formula  theory  remark  result
TmOI (001) with a Ca3Ti2O7 (100) overlayer  r2SCAN+rVV10 with HSE06 band edges  4f levels left out  valence band discontinuity ΔEv (positive if higher in Ca3Ti2O7) 1.25 eV; conduction band discontinuity ΔEc (positive if higher in Ca3Ti2O7) 1.27 eV
F-43m TiPtGe(100) on Fdd2 Ba3P4(110)  r2SCAN+rVV10 with HSE06 band edges  -  valence band discontinuity ΔEv (positive if higher in TiPtGe) -0.29 eV; conduction band discontinuity ΔEc (positive if higher in TiPtGe) 0.15 eV